First-principles data

When MnZn2O3 (Cc) is calculated with PBEsol+DMFT, the largest paramagnetic-state d-shell local moment at long times is 4.814 μB and the largest instantaneous d-shell magnetic moment is 4.832 μB. When RuTlOCl4 (C2/m) is calculated with PBEsol+DMFT, the largest paramagnetic-state d-shell local moment at long times is 0.146 μB, the largest instantaneous d-shell magnetic moment is 1.595 μB and the quasiparticle mass renormalisation is 1.108. When substitutional Cd on the Fe site in MnFe2ZnN (manganese iron zinc nitride) (P4/mmm) (1 of 12 replaced) is calculated with PBEsol+DMFT, the largest paramagnetic-state d-shell local moment at long times is 1.937 μB and the largest instantaneous d-shell magnetic moment is 2.617 μB. We ran PBEsol+DMFT on Y3NiLi2Al3 (P-62m) and found that its largest paramagnetic-state d-shell local moment at long times is 0.055 μB, its largest instantaneous d-shell magnetic moment is 0.991 μB and its quasiparticle mass renormalisation is 1.031. When substitutional Ni on the vanadium site in HfV2H4 (hafnium vanadium hydride) (I41/a) (Ni doping level: 25%) is calculated with PBEsol+DMFT, the largest paramagnetic-state d-shell local moment at long times is 0.437 μB and the largest instantaneous d-shell magnetic moment is 1.906 μB. We ran PBEsol+DMFT on substitutional As on the P site in BaMnP2S8 (P-3) (1 of 6 replaced) and found that its largest paramagnetic-state d-shell local moment at long times is 3.272 μB and its largest instantaneous d-shell magnetic moment is 3.494 μB. When RbCrF6 (rubidium chromium fluoride) (R-3) is calculated with PBEsol+DMFT, the largest paramagnetic-state d-shell local moment at long times is 1.007 μB and the largest instantaneous d-shell magnetic moment is 1.668 μB. When substitutional Sr on the Na site (site 1 of 2) in Na2MnSiO4 (Pc) (1 of 8 replaced) is calculated with PBEsol+DMFT, the largest paramagnetic-state d-shell local moment at long times is 4.838 μB and the largest instantaneous d-shell magnetic moment is 4.854 μB. We ran PBEsol+DMFT on a (110) slab of ScV2 intermetallic (I4/mmm) (4.5-Å-thick slab) and found that its largest paramagnetic-state d-shell local moment at long times is 0.543 μB, its largest instantaneous d-shell magnetic moment is 2.058 μB and its quasiparticle mass renormalisation is 1.460. We ran PBEsol+DMFT on Nb4CoRh3 (Fmm2) and found that its largest paramagnetic-state d-shell local moment at long times is 0.319 μB, its largest instantaneous d-shell magnetic moment is 1.745 μB and its quasiparticle mass renormalisation is 1.229. When the (010) surface of VCoGe (Pnma) (3.6 Å film) is calculated with PBEsol+DMFT, the largest paramagnetic-state d-shell local moment at long times is 0.498 μB, the largest instantaneous d-shell magnetic moment is 2.009 μB and the quasiparticle mass renormalisation is 1.454. We ran PBEsol+DMFT on substitutional Au on the Ni site (next to 9 Ni and 3 Pt) in Pt3Ni5 intermetallic (C2/m) (1 of 15 replaced) and found that its largest paramagnetic-state d-shell local moment at long times is 0.470 μB and its largest instantaneous d-shell magnetic moment is 1.057 μB. We ran PBEsol+DMFT on substitutional Pd on the Ni site in Fe5Pt3Ni2 intermetallic (P4/mmm) (Pd doping level: 25%) and found that its largest paramagnetic-state d-shell local moment at long times is 2.538 μB and its largest instantaneous d-shell magnetic moment is 2.777 μB. We ran PBEsol+DMFT on a (10-10) slab of Ba3FeSb2O6 (P-3m1) (5.0-Å-thick slab) (remark: not the ground state) and found that its largest paramagnetic-state d-shell local moment at long times is 4.409 μB and its largest instantaneous d-shell magnetic moment is 4.471 μB. When HgCoC4N4S4 (C2) is calculated with PBEsol+DMFT, the largest paramagnetic-state d-shell local moment at long times is 2.744 μB and the largest instantaneous d-shell magnetic moment is 2.806 μB. When Sc3Pd2Al3Si (P31m) is calculated with PBEsol+DMFT, the largest paramagnetic-state d-shell local moment at long times is 0.008 μB and the largest instantaneous d-shell magnetic moment is 0.746 μB. When a neutral Mn vacancy (site 2 of 2) in RuMn3S6 (ruthenium manganese sulfide) (R-3) (supercell size: 30 atoms) is calculated with PBEsol+DMFT (remark: not the ground state), the largest paramagnetic-state d-shell local moment at long times is 2.827 μB and the largest instantaneous d-shell magnetic moment is 3.142 μB. When a (11-20) slab of TiCo2P2 (titanium cobalt phosphide) (P-3m1) (5.4-Å-thick slab) is calculated with PBEsol+DMFT, the largest paramagnetic-state d-shell local moment at long times is 0.383 μB, the largest instantaneous d-shell magnetic moment is 1.635 μB and the quasiparticle mass renormalisation is 1.457. When Co substituting for Al in Cu2Sb-type MnAlGe (P4/nmm) (1 in 8) is calculated with PBEsol+DMFT, the largest paramagnetic-state d-shell local moment at long times is 2.206 μB and the largest instantaneous d-shell magnetic moment is 2.741 μB. When a film, in (100) orientation, of Ti2In5 intermetallic (thickness ~10 Å, Cd replacing the outermost In atoms) is calculated with PBEsol+DMFT, the largest paramagnetic-state d-shell local moment at long times is 0.854 μB, the largest instantaneous d-shell magnetic moment is 1.883 μB and the quasiparticle mass renormalisation is 1.512. When substitutional Al on the Ga site in MnRuCoGa intermetallic (F-43m) (1 of 8 replaced) is calculated with PBEsol+DMFT, the largest paramagnetic-state d-shell local moment at long times is 3.285 μB and the largest instantaneous d-shell magnetic moment is 3.509 μB. When neutral antisite Au on the Pd sublattice in Zr4PdAu intermetallic (P4/mmm) (supercell size: 24 atoms) is calculated with PBEsol+DMFT, the largest paramagnetic-state d-shell local moment at long times is 0.029 μB and the largest instantaneous d-shell magnetic moment is 0.779 μB. When Ta4CrMo5C4N6 (Cm) (intermediate pair configuration) is calculated with PBEsol+DMFT, the largest paramagnetic-state d-shell local moment at long times is 1.789 μB and the largest instantaneous d-shell magnetic moment is 2.497 μB. We ran PBEsol+DMFT on substitutional Pb on the K site in K2AuMnBr6 (potassium gold manganese bromide) (P-1) (1 of 6 replaced) and found that its largest paramagnetic-state d-shell local moment at long times is 4.657 μB and its largest instantaneous d-shell magnetic moment is 4.696 μB.